Calculations on GaZnIrTi (space group F-43m) with r2SCAN shifted to the HSE06 gap yield a n(0) of 4.82, an optical dielectric constant of 23.3, a n at 589 nm of 6.78, a direct absorption edge (α = 1 μm⁻¹) of 1.12 eV, a theoretical excess of the optical onset over the energy gap of 0.43 eV and a direct absorption edge (α = 10 μm⁻¹) of 1.59 eV. With r2SCAN shifted to the HSE06 gap, we obtain for Pu3ScNa4S8 (space group R-3m) a n(0) of 2.34, an optical dielectric constant of 5.48, a n at 589 nm of 2.79, a Δn (long-wavelength limit) of 0.306, a refractive-index anisotropy at 589 nm of 0.714 and a direct absorption edge (α = 1 μm⁻¹) of 2.12 eV. With r2SCAN shifted to the HSE06 gap, we obtain for GaSr2O3Cl (space group P4/nmm) a n(0) of 1.85, an optical dielectric constant of 3.41, a n at 589 nm of 1.88, a Δn (long-wavelength limit) of 0.012, a refractive-index anisotropy at 589 nm of 0.015 and an Abbe's number of 42. Calculations on CrSrRbO4 (space group P2_1/m) with r2SCAN+U shifted to the HSE06 gap yield a n(0) of 1.76, an optical dielectric constant of 3.10, a n at 589 nm of 1.80, a Δn (long-wavelength limit) of 0.049, a refractive-index anisotropy at 589 nm of 0.046 and a direct absorption edge (α = 1 μm⁻¹) of 2.54 eV. Calculations on HgPbLi2Br6 (space group R3) with r2SCAN+rVV10 shifted to the HSE06 gap yield a n(0) of 2.12, an optical dielectric constant of 4.49, a n at 589 nm of 2.23, a Δn (long-wavelength limit) of 0.057, a refractive-index anisotropy at 589 nm of 0.064 and an Abbe's number of 12. With r2SCAN shifted to the HSE06 gap, we obtain for Zn4AsNI2 (space group I-4) a n(0) of 2.49, an optical dielectric constant of 6.19, a n at 589 nm of 2.71, a Δn (long-wavelength limit) of 0.085, a refractive-index anisotropy at 589 nm of 0.140 and a direct absorption edge (α = 1 μm⁻¹) of 2.25 eV. Calculations on Cr2BaO4 (space group Pmmn) with r2SCAN+U shifted to the HSE06 gap yield a n(0) of 2.02, an optical dielectric constant of 4.10, a n at 589 nm of 2.07, a Δn (long-wavelength limit) of 0.039, a refractive-index anisotropy at 589 nm of 0.046 and an Abbe's number of 30. With r2SCAN shifted to the HSE06 gap, we obtain for Cs4Au2O (space group C2/m) a n(0) of 2.09, an optical dielectric constant of 4.37, a n at 589 nm of 2.28, a Δn (long-wavelength limit) of 0.065, a refractive-index anisotropy at 589 nm of 0.125 and a direct absorption edge (α = 1 μm⁻¹) of 2.36 eV. With r2SCAN+U shifted to the HSE06 gap, we obtain for FeMnCa2O5 (space group Pnma) a n(0) of 2.03, an optical dielectric constant of 4.11, a n at 589 nm of 2.10, a Δn (long-wavelength limit) of 0.012, a refractive-index anisotropy at 589 nm of 0.016 and an Abbe's number of 18. Calculations on BiY2H3 (space group C2/m) with r2SCAN shifted to the HSE06 gap yield a n(0) of 3.93, an optical dielectric constant of 15.4, a n at 589 nm of 3.71, a Δn (long-wavelength limit) of 0.402, a refractive-index anisotropy at 589 nm of 1.309 and a direct absorption edge (α = 1 μm⁻¹) of 0.65 eV. With r2SCAN shifted to the HSE06 gap, we obtain for Lu(OH)3 (lutetium hydroxide) (space group R-3) a n(0) of 1.65, an optical dielectric constant of 2.73, a n at 589 nm of 1.67, a Δn (long-wavelength limit) of 0.002, a refractive-index anisotropy at 589 nm of 0.002 and an Abbe's number of 68. Calculations on AuTlCl3 (space group C2/m) with r2SCAN+rVV10 shifted to the HSE06 gap yield a n(0) of 2.16, an optical dielectric constant of 4.66, a n at 589 nm of 2.49, a Δn (long-wavelength limit) of 0.379, a refractive-index anisotropy at 589 nm of 0.755 and a direct absorption edge (α = 1 μm⁻¹) of 2.14 eV. Calculations on IrBrCl2 (space group C2/m) with r2SCAN+rVV10 shifted to the HSE06 gap yield a n(0) of 2.26, an optical dielectric constant of 5.10, a n at 589 nm of 2.37, a Δn (long-wavelength limit) of 0.216, a refractive-index anisotropy at 589 nm of 0.264 and an Abbe's number of 13. Calculations on RuNiSbO6 (space group P-31c) with r2SCAN+U shifted to the HSE06 gap yield a n(0) of 2.49, an optical dielectric constant of 6.18, a n at 589 nm of 2.83, a Δn (long-wavelength limit) of 0.252, a refractive-index anisotropy at 589 nm of 0.372 and a direct absorption edge (α = 1 μm⁻¹) of 2.33 eV. Calculations on FeNaKCl4 (space group P2_1) with r2SCAN+U+rVV10 shifted to the HSE06 gap yield a n(0) of 1.65, an optical dielectric constant of 2.74, a n at 589 nm of 1.68, a Δn (long-wavelength limit) of 0.014, a refractive-index anisotropy at 589 nm of 0.015 and an Abbe's number of 38. With r2SCAN+U shifted to the HSE06 gap, we obtain for PaFe2AcO8 (space group I-4m2) a n(0) of 2.27, an optical dielectric constant of 5.17, a n at 589 nm of 2.55, a Δn (long-wavelength limit) of 0.184, a refractive-index anisotropy at 589 nm of 0.302 and a direct absorption edge (α = 1 μm⁻¹) of 2.27 eV. With r2SCAN shifted to the HSE06 gap+SOC, we obtain for Bi2Mg2Ca (space group P-3m1) a n(0) of 3.47, an optical dielectric constant of 12.0, a n at 589 nm of 4.35, a Δn (long-wavelength limit) of 0.105, a refractive-index anisotropy at 589 nm of 0.148 and a direct absorption edge (α = 1 μm⁻¹) of 0.82 eV. With r2SCAN+rVV10 shifted to the HSE06 gap, we obtain for In2TlNaI4 (space group P2/m) a n(0) of 2.41, an optical dielectric constant of 5.81, a n at 589 nm of 2.71, a Δn (long-wavelength limit) of 0.031, a refractive-index anisotropy at 589 nm of 0.037 and a direct absorption edge (α = 1 μm⁻¹) of 2.13 eV. With r2SCAN+rVV10 shifted to the HSE06 gap, we obtain for PbBOF3 (space group P21/c) a n(0) of 1.76, an optical dielectric constant of 3.09, a n at 589 nm of 1.78, a Δn (long-wavelength limit) of 0.019, a refractive-index anisotropy at 589 nm of 0.021 and an Abbe's number of 50. Calculations on AuCs6H3F2 (space group C2/m) with r2SCAN+rVV10 shifted to the HSE06 gap yield a n(0) of 1.80, an optical dielectric constant of 3.24, a n at 589 nm of 1.89, a Δn (long-wavelength limit) of 0.008, a refractive-index anisotropy at 589 nm of 0.029 and an Abbe's number of 9.6. With r2SCAN+rVV10 shifted to the HSE06 gap, we obtain for LuLi3I6 (space group C2) a n(0) of 2.04, an optical dielectric constant of 4.16, a n at 589 nm of 2.10, a Δn (long-wavelength limit) of 0.013, a refractive-index anisotropy at 589 nm of 0.016 and an Abbe's number of 22. Calculations on Cs2TaNiSe4 (space group C2/c) with r2SCAN+rVV10 shifted to the HSE06 gap yield a n(0) of 2.13, an optical dielectric constant of 4.52, a n at 589 nm of 2.24, a Δn (long-wavelength limit) of 0.235, a refractive-index anisotropy at 589 nm of 0.298 and a direct absorption edge (α = 1 μm⁻¹) of 2.44 eV. Calculations on C11H15ClN4 (space group P2_1) with r2SCAN+rVV10 shifted to the HSE06 gap yield a n(0) of 1.65, an optical dielectric constant of 2.73, a n at 589 nm of 1.67, a Δn (long-wavelength limit) of 0.046, a refractive-index anisotropy at 589 nm of 0.047 and an Abbe's number of 44. With r2SCAN+U shifted to the HSE06 gap, we obtain for Ce2SeF4 (space group R-3m) a n(0) of 1.94, an optical dielectric constant of 3.75, a n at 589 nm of 1.98, a Δn (long-wavelength limit) of 0.011, a refractive-index anisotropy at 589 nm of 0.012 and an Abbe's number of 33.